{"compound": "ZB gallium arsenide", "system": "defect pair of Li in an interstitial position and a Ga-on-As antisite (Li_i–Ga_As), most stable geometry for each charge state", "method": "HSE06 hybrid DFT", "(0/-1) charge transition level above the VBM at -1.5% hydrostatic volume change [eV]": 0.408, "(0/-1) charge transition level above the VBM at +1.5% hydrostatic volume change [eV]": 0.409, "(0/-1) transition level above the valence band maximum under -2% biaxial (001) in-plane strain, for the lowest-energy orientation [eV]": 0.384, "(0/-1) transition level above the valence band maximum under +2% biaxial (001) in-plane strain, for the lowest-energy orientation [eV]": 0.314, "thermodynamic transition level (0/-1) relative to the valence band maximum, uniaxial stress along [110] giving -1% strain, energetically preferred orientation [eV]": 0.389, "thermodynamic transition level (0/-1) relative to the valence band maximum, uniaxial stress along [110] giving +1% strain, energetically preferred orientation [eV]": 0.390}
{"compound": "F at the Cu(111)/Ta2N(0001) coincidence interface (trigonal Ta2N, Ta-terminated)", "system": "most stable interstitial configuration, interfacial area of 0.72 nm² per solute, 13:9 surface-cell matching, rotated 13.9°, strains of -1.2% and -1.2% applied to Ta2N", "method": "r2SCAN meta-GGA", "remark": "not checked against measurements; an idealized interface, with no sites tried inside the Ta2N", "energy change on moving the solute from a substitutional site in bulk Cu to the segregation site [eV]": -0.99}
{"compound": "polar orthorhombic (Pca21) Hf0.5Zr0.5O2", "system": "clamped to the polar phase's (011) plane at +1% biaxial strain, in its own lowest orientation, one quasi-random Hf16Zr16O64 cell", "method": "DFT-LDA", "remark": "not checked against measurements", "min(a_pc, b_pc, c_pc) [Å]": 4.997, "intermediate pseudocubic lattice parameter [Å]": 5.021, "long-axis lattice parameter of the pseudocubic cell [Å]": 5.250}
{"compound": "ZrO2 (Pca2₁)", "system": "(101) film at -1% in-plane biaxial strain, single-domain switching, cross-plane oxygen motion through Pbcm", "method": "r2SCAN+rVV10", "average volume per cation in the transition-state structure [Å^3]": 32.96, "calculated band gap (at the transition state) [eV]": 4.50}
{"compound": "antipolar orthorhombic (Pbca) HfO2 with Ba on 6.25% of the cation sites and compensating vacancies on 3.12% of the O sites", "system": "clamped to the polar phase's (111) plane at +2% biaxial strain, in its own lowest orientation, one quasi-random Hf30Ba2O62 cell", "method": "DFT-LDA", "remark": "not checked against measurements", "total energy relative to the ferroelectric orthorhombic (Pca2_1) film [meV per formula unit]": -10.5}
{"compound": "three-coordinated Si dangling-bond site (all three neighbours O) near the interface of SiO2 on a Si(001) substrate, interface model 4", "system": "3.8 Å into the amorphous SiO2 from interface 1, total charge +1, reaction: Si-H + H on an anion → bare Si + H2", "method": "r2SCAN meta-GGA", "remark": "one path at one site in one model; the bonds that change differ from those named; the reactants have a lower arrangement; the same calculation in HSE06 missed its lab check", "forward activation energy [eV]": 0.45, "energy of reaction (final minus initial state) [eV]": -0.32}
{"compound": "the reaction ScCp3* → Sc(cyclo[CCHCHCHCH])Cp2* + H* on Al/Sc-terminated Al3Sc(111) precovered with 6.9 CH3 per nm²", "system": "2.03 nm² cell", "method": "optB88-vdW//rev-vdW-DF2", "remark": "the same calculation in rev-vdW-DF2 missed its lab check on clean surfaces' barriers; the surface itself rearranges; the layer rearranges into a higher form than its reference, and a lower one may exist; it binds differently on the clean surface", "coverage-induced shift of the transition-state energy from its clean-surface value, both relative to the gas phase [eV]": 0.92}
{"compound": "reaction RhCp(CO)2* → Rh(CO)2* + (Cp)* on Rh(211) precovered with 7.9 NH per nm²", "system": "cell cross-section 1.78 nm^2", "method": "harmonic transition-state theory on r2SCAN+rVV10//rev-vdW-DF2", "remark": "the same calculation in rev-vdW-DF2 missed its lab check on clean surfaces' barriers; an adsorbate's ring lies on the surface, and has nearly left its metal; the slab's lower magnetic state isn't used; may be too fast, as any rise to the separated fragments isn't counted", "decadic logarithm of the forward rate coefficient in s⁻¹ at 200 °C": -0.4, "decadic logarithm of the forward rate coefficient in s⁻¹ at 300 °C": 1.9, "decadic logarithm of the forward rate coefficient in s⁻¹ at 400 °C": 3.6}
{"compound": "Ir(111) with no preadsorbed species", "system": "band of the Ir-C stretch of CH3 bonded to Ir (one mode per cell) at the reacting site after the step SiMe3* → SiMe2* + Me* (earlier: SiMe3(NMe2) dissociates at its bond to NMe2), supercell cross-section 1.0 nm²", "method": "r2SCAN+rVV10", "remark": "the product may have lower forms", "bond length averaged over the stretching bonds [Å]": 2.118, "longitudinal interatomic force constant (Cartesian IFC) of the bond [eV/Å²]": 7.8}
{"compound": "aqueous cleavage of the Si-N bond of SiCl(OH)2-NHSiH3 (a cluster model of nitride with leftover Cl) by F⁻", "system": "3 additional explicit water molecules, 1 M etchant, associative mechanism", "method": "DLPNO-CCSD(T)/CBS//B3LYP-D4 plus ωB97M-V/SMD solvation", "remark": "this method missed its lab check; ωB97M-V's Si-N barriers are far below those from measured etch rates", "log₁₀(k_TST/s⁻¹) per bond (25 °C, [etchant] = 1 M)": -2.1}
{"compound": "bare (111)-oriented palladium surface", "system": "O atom (bonded to H and C; donating an H bond to O) of intact adsorbed acetylacetone (enol), adsorbate coverage of 0.95 per nm²", "method": "PBEsol ΔSCF on r2SCAN+rVV10 geometries", "remark": "its lab check passed, but had no case like this", "O 1s binding energy (referenced to the Fermi level, calibrated to one measured line) [eV]": 532.13}
{"compound": "Ti5Si3", "space_group": "P63/mcm", "system": "Bi migration by the vacancy mechanism, on Ti's site, paired with a vacancy of Ti, rich limits set by the pure elements or spontaneous vacancies, ignoring other compounds", "method": "RPBE on r2SCAN geometries", "remark": "the same calculation in r2SCAN missed its lab check; diffusion in real samples may be far faster", "activation energy of diffusion with equilibrium vacancies, Ti-rich [eV]": 4.57, "activation energy of diffusion with equilibrium vacancies, Si-rich [eV]": 3.37}
{"compound": "bare Si(100), with buckled dimers (p(2×2))", "system": "Ta atom (in C12H29N3Ta; bonded to 3 N, and to Si of the surface) of reacted Ta(NtBu)(NEt2)3 (split into C12H29N3Ta (on Si) and C4H10N (on Si)), coverage 0.42 per nm²", "method": "r2SCAN+rVV10", "remark": "other products may be lower", "shortest Ta-N bond distance [Å]": 1.93, "max. Ta-N bond distance [Å]": 1.97, "length of the Ta-Si bond to the substrate [Å]": 2.53, "height above the topmost non-hydrogen atom of the adsorbate-free surface [Å]": 2.0}
{"compound": "α-cristobalite SiO2(101) with 4.9 single silanols per nm²", "system": "band of the Si-O stretch of O bonded to Hf and Si (mixed with the Hf-O stretch of O bonded to Hf and Si; one mode per cell) at the reacting site before the step Hf-O-H* + Hf(NMe2)4 → Hf-O-Hf(NMe2)3* + HNMe2 (earlier: HfCl4 binds at O-H and loses Cl as HCl, then H2O replaces the grafted group's Cl with OH, releasing HCl (three times)), 1.6 nm² cell", "method": "rev-vdW-DF2", "remark": "not checked against measurements", "infrared intensity per cell for polarization perpendicular to the surface [km/mol]": 350}
{"compound": "trimolybdenum silicide (Mo3Si)", "space_group": "Pm-3n, No. 223", "system": "B_i diffusion", "method": "r2SCAN + harmonic transition-state theory", "remark": "not checked against measurements; most of the impurity would be trapped at vacancies, so a measured diffusivity would be lower", "log10 of the diffusion coefficient in m²/s at 100 °C": -11.5, "log10 of the diffusion coefficient in m²/s at 400 °C": -9.4, "log10 of the diffusion coefficient in m²/s at 800 °C": -8.5, "diffusion activation energy Q (from the slope of the Arrhenius plot at 400 °C) [eV]": 0.34, "log10 D_0 (D_0 in m²/s, T = 400 °C)": -6.9}
{"compound": "Pt(CH3)* → Pt* + CH3* on the Pt(111) surface", "method": "RPBE//rev-vdW-DF2", "remark": "this method puts whole depositions too far uphill", "reaction energy relative to isolated adsorbed species, without coadsorbate interactions [eV]": 0.38}